Q: What does transition-state theory on r2SCAN+rVV10 give for a single Zn atom adsorbed at an A-type, square-microfaceted step of Ag(111) (remark: this method missed its lab check on barriers; the prefactor is assumed, and may be tenfold off)?
A: The frequency per pathway of exchange descent at the step edge at 25 °C is 4.5e+08 s⁻¹, the frequency per pathway of exchange descent at the step edge at 100 °C is 2.3e+09 s⁻¹, the frequency per pathway of exchange descent at the step edge at 250 °C is 1.5e+10 s⁻¹ and the frequency per pathway of exchange descent at the step edge at 400 °C is 4.2e+10 s⁻¹.